Calculated properties

When Y2NiIr (Amm2) is calculated with r²SCAN, the PDOS(E_F) of yttrium 4d orbitals per eV per atom of Y is 0.51, the PDOS(E_F) of nickel 3d orbitals per eV per atom of Ni is 0.37 and the PDOS(E_F) of iridium 5d orbitals per eV per atom of Ir is 0.35. When CaPd3Zn2 (P6/mmm) is calculated with r²SCAN, the PDOS(E_F) of calcium 3d orbitals per eV per atom of Ca is 0.24, the PDOS(E_F) of palladium 4d orbitals per eV per atom of Pd is 0.13 and the PDOS(E_F) of zinc 3d orbitals per eV per atom of Zn is 0.008. When CrPaSb2O8 (Cmmm) is calculated with r2SCAN+U, the PDOS(E_F) of chromium 3d orbitals per eV per atom of Cr is 0.047, the PDOS(E_F) of protactinium 6d orbitals per eV per atom of Pa is 0.027, the PDOS(E_F) of protactinium 5f orbitals per eV per atom of Pa is 0.23, the PDOS(E_F) of antimony 5s orbitals per eV per atom of Sb is 0.16, the PDOS(E_F) of antimony 5p orbitals per eV per atom of Sb is 0.008 and the PDOS(E_F) of oxygen 2p orbitals per eV per atom of O is 0.045. When CePt2Si2 (P4/nmm) is calculated with r²SCAN, the PDOS(E_F) of cerium 5d orbitals per eV per atom of Ce is 0.50, the PDOS(E_F) of cerium 4f orbitals per eV per atom of Ce is 1.04, the PDOS(E_F) of platinum 5d orbitals per eV per atom of Pt is 0.28 and the PDOS(E_F) of silicon 3p orbitals per eV per atom of Si is 0.30. When LaMg7Ni5 (Imm2) is calculated with r²SCAN, the PDOS(E_F) of lanthanum 5d orbitals per eV per atom of La is 1.12, the PDOS(E_F) of lanthanum 4f orbitals per eV per atom of La is 0.059 and the PDOS(E_F) of nickel 3d orbitals per eV per atom of Ni is 0.50. We ran r²SCAN on Mg3In2Ga2 (C2/m) and found that its PDOS(E_F) of indium 5s orbitals per eV per atom of In is 0.12, its PDOS(E_F) of indium 5p orbitals per eV per atom of In is 0.33, its PDOS(E_F) of gallium 4s orbitals per eV per atom of Ga is 0.10 and its PDOS(E_F) of gallium 4p orbitals per eV per atom of Ga is 0.40. We ran r²SCAN on SrRhZn (Pnma) and found that its PDOS(E_F) of strontium 4d orbitals per eV per atom of Sr is 0.39, its PDOS(E_F) of rhodium 4d orbitals per eV per atom of Rh is 0.43 and its PDOS(E_F) of zinc 3d orbitals per eV per atom of Zn is 0.011. When SrY3Ru (Pmma) is calculated with r²SCAN, the PDOS(E_F) of strontium 4d orbitals per eV per atom of Sr is 0.78, the PDOS(E_F) of yttrium 4d orbitals per eV per atom of Y is 0.75 and the PDOS(E_F) of ruthenium 4d orbitals per eV per atom of Ru is 0.21. We ran r2SCAN+rVV10 on TlCuZrTeS2 (Cmcm) and found that its PDOS(E_F) of thallium 6s orbitals per eV per atom of Tl is 0.001, its PDOS(E_F) of thallium 6p orbitals per eV per atom of Tl is 0.042, its PDOS(E_F) of copper 3d orbitals per eV per atom of Cu is 0.029, its PDOS(E_F) of zirconium 4d orbitals per eV per atom of Zr is 0.18, its PDOS(E_F) of tellurium 5s orbitals per eV per atom of Te is 0.001 and its PDOS(E_F) of tellurium 5p orbitals per eV per atom of Te is 0.12. We ran r²SCAN on Mg2CuGe (P2_1/m) and found that its PDOS(E_F) of copper 3d orbitals per eV per atom of Cu is 0.085, its PDOS(E_F) of germanium 4s orbitals per eV per atom of Ge is 0.023 and its PDOS(E_F) of germanium 4p orbitals per eV per atom of Ge is 0.56. We ran r2SCAN+U+rVV10 on In2CrF4 (P2/m) and found that its PDOS(E_F) of indium 5s orbitals per eV per atom of In is 0.086, its PDOS(E_F) of indium 5p orbitals per eV per atom of In is 0.19, its PDOS(E_F) of chromium 3d orbitals per eV per atom of Cr is 0.16 and its PDOS(E_F) of fluorine 2p orbitals per eV per atom of F is 0.027. We ran r²SCAN on NiPtZn3 (C2/c) and found that its PDOS(E_F) of nickel 3d orbitals per eV per atom of Ni is 0.39, its PDOS(E_F) of platinum 5d orbitals per eV per atom of Pt is 0.16 and its PDOS(E_F) of zinc 3d orbitals per eV per atom of Zn is 0.008. We ran r²SCAN on Cu2Zn (Cmcm) and found that its PDOS(E_F) of copper 3d orbitals per eV per atom of Cu is 0.075 and its PDOS(E_F) of zinc 3d orbitals per eV per atom of Zn is 0.007. We ran r2SCAN+rVV10 on YScTe2 (P-3m1) and found that its PDOS(E_F) of yttrium 4d orbitals per eV per atom of Y is 0.89, its PDOS(E_F) of scandium 3d orbitals per eV per atom of Sc is 1.31, its PDOS(E_F) of tellurium 5s orbitals per eV per atom of Te is 0.004 and its PDOS(E_F) of tellurium 5p orbitals per eV per atom of Te is 0.043. When ScPt2ZnGa2 (P-3m1) is calculated with r²SCAN, the PDOS(E_F) of scandium 3d orbitals per eV per atom of Sc is 0.79, the PDOS(E_F) of platinum 5d orbitals per eV per atom of Pt is 0.23, the PDOS(E_F) of zinc 3d orbitals per eV per atom of Zn is 0.017, the PDOS(E_F) of gallium 4s orbitals per eV per atom of Ga is 0.058 and the PDOS(E_F) of gallium 4p orbitals per eV per atom of Ga is 0.38. We ran r²SCAN on SrCuAg (P-6m2) and found that its PDOS(E_F) of strontium 4d orbitals per eV per atom of Sr is 0.42, its PDOS(E_F) of copper 3d orbitals per eV per atom of Cu is 0.050 and its PDOS(E_F) of silver 4d orbitals per eV per atom of Ag is 0.029. When Y3AuIn3Ge2 (P-62m) is calculated with r²SCAN, the PDOS(E_F) of yttrium 4d orbitals per eV per atom of Y is 0.85, the PDOS(E_F) of gold 5d orbitals per eV per atom of Au is 0.22, the PDOS(E_F) of indium 5s orbitals per eV per atom of In is 0.11, the PDOS(E_F) of indium 5p orbitals per eV per atom of In is 0.31, the PDOS(E_F) of germanium 4s orbitals per eV per atom of Ge is 0.049 and the PDOS(E_F) of germanium 4p orbitals per eV per atom of Ge is 0.31. We ran r²SCAN on LaScTiIr2 (I-4m2) and found that its PDOS(E_F) of lanthanum 5d orbitals per eV per atom of La is 1.16, its PDOS(E_F) of lanthanum 4f orbitals per eV per atom of La is 0.086, its PDOS(E_F) of scandium 3d orbitals per eV per atom of Sc is 0.57, its PDOS(E_F) of titanium 3d orbitals per eV per atom of Ti is 1.27 and its PDOS(E_F) of iridium 5d orbitals per eV per atom of Ir is 0.19. We ran r²SCAN on CoTeSe2 (C2/m) and found that its PDOS(E_F) of cobalt 3d orbitals per eV per atom of Co is 0.30, its PDOS(E_F) of tellurium 5s orbitals per eV per atom of Te is 0.023, its PDOS(E_F) of tellurium 5p orbitals per eV per atom of Te is 0.97 and its PDOS(E_F) of selenium 4p orbitals per eV per atom of Se is 0.098. We ran r²SCAN on TaCoAl5 (P4/mmm) and found that its PDOS(E_F) of tantalum 5d orbitals per eV per atom of Ta is 1.07, its PDOS(E_F) of cobalt 3d orbitals per eV per atom of Co is 0.49 and its PDOS(E_F) of aluminum 3p orbitals per eV per atom of Al is 0.20. When Ba4Ag3Au (Pm) is calculated with r²SCAN, the PDOS(E_F) of barium 5d orbitals per eV per atom of Ba is 0.84, the PDOS(E_F) of silver 4d orbitals per eV per atom of Ag is 0.024 and the PDOS(E_F) of gold 5d orbitals per eV per atom of Au is 0.038. When CaAg2In (P6_3/mmc) is calculated with r²SCAN, the PDOS(E_F) of calcium 3d orbitals per eV per atom of Ca is 0.34, the PDOS(E_F) of silver 4d orbitals per eV per atom of Ag is 0.037, the PDOS(E_F) of indium 5s orbitals per eV per atom of In is 0.044 and the PDOS(E_F) of indium 5p orbitals per eV per atom of In is 0.71. We ran r²SCAN on Nb2V4Mo3 (C2/m) and found that its PDOS(E_F) of niobium 4d orbitals per eV per atom of Nb is 0.76, its PDOS(E_F) of vanadium 3d orbitals per eV per atom of V is 1.20 and its PDOS(E_F) of molybdenum 4d orbitals per eV per atom of Mo is 0.45. When NbPt6In (P4/mmm) is calculated with r²SCAN, the PDOS(E_F) of niobium 4d orbitals per eV per atom of Nb is 0.084, the PDOS(E_F) of platinum 5d orbitals per eV per atom of Pt is 0.16, the PDOS(E_F) of indium 5s orbitals per eV per atom of In is 0.008 and the PDOS(E_F) of indium 5p orbitals per eV per atom of In is 0.10. We ran r²SCAN on MgCrB14 (Imma) and found that its PDOS(E_F) of chromium 3d orbitals per eV per atom of Cr is 0.77 and its PDOS(E_F) of boron 2p orbitals per eV per atom of B is 0.056. When UNp2F11 (Ibam) is calculated with r2SCAN+U, the PDOS(E_F) of uranium 6d orbitals per eV per atom of U is 0.005, the PDOS(E_F) of uranium 5f orbitals per eV per atom of U is 0.061, the PDOS(E_F) of neptunium 6d orbitals per eV per atom of Np is 0.019, the PDOS(E_F) of neptunium 5f orbitals per eV per atom of Np is 2.35 and the PDOS(E_F) of fluorine 2p orbitals per eV per atom of F is 0.028. When La2Y3Ga4 (P2_1/c) is calculated with r²SCAN, the PDOS(E_F) of lanthanum 5d orbitals per eV per atom of La is 0.68, the PDOS(E_F) of lanthanum 4f orbitals per eV per atom of La is 0.078, the PDOS(E_F) of yttrium 4d orbitals per eV per atom of Y is 0.61, the PDOS(E_F) of gallium 4s orbitals per eV per atom of Ga is 0.014 and the PDOS(E_F) of gallium 4p orbitals per eV per atom of Ga is 0.61. When PtAu2Zn3 (C2/c) is calculated with r²SCAN, the PDOS(E_F) of platinum 5d orbitals per eV per atom of Pt is 0.25, the PDOS(E_F) of gold 5d orbitals per eV per atom of Au is 0.057 and the PDOS(E_F) of zinc 3d orbitals per eV per atom of Zn is 0.008. When Sr2Ga5Ge3 (P-4m2) is calculated with r²SCAN, the PDOS(E_F) of strontium 4d orbitals per eV per atom of Sr is 0.17, the PDOS(E_F) of gallium 4s orbitals per eV per atom of Ga is 0.062, the PDOS(E_F) of gallium 4p orbitals per eV per atom of Ga is 0.20, the PDOS(E_F) of germanium 4s orbitals per eV per atom of Ge is 0.058 and the PDOS(E_F) of germanium 4p orbitals per eV per atom of Ge is 0.19. We ran r²SCAN on Gd2Ni12P7 (P-6) and found that its PDOS(E_F) of gadolinium 5d orbitals per eV per atom of Gd is 0.40, its PDOS(E_F) of gadolinium 4f orbitals per eV per atom of Gd is 0.027, its PDOS(E_F) of nickel 3d orbitals per eV per atom of Ni is 0.54 and its PDOS(E_F) of phosphorus 3p orbitals per eV per atom of P is 0.27. We ran r²SCAN on Pt8Al21 (I41/a) and found that its PDOS(E_F) of platinum 5d orbitals per eV per atom of Pt is 0.11 and its PDOS(E_F) of aluminum 3p orbitals per eV per atom of Al is 0.16. We ran r2SCAN+rVV10 on SrPdSnSb (Cmcm) and found that its PDOS(E_F) of strontium 4d orbitals per eV per atom of Sr is 0.29, its PDOS(E_F) of palladium 4d orbitals per eV per atom of Pd is 0.26, its PDOS(E_F) of tin 5s orbitals per eV per atom of Sn is 0.12, its PDOS(E_F) of tin 5p orbitals per eV per atom of Sn is 0.42, its PDOS(E_F) of antimony 5s orbitals per eV per atom of Sb is 0.042 and its PDOS(E_F) of antimony 5p orbitals per eV per atom of Sb is 0.50.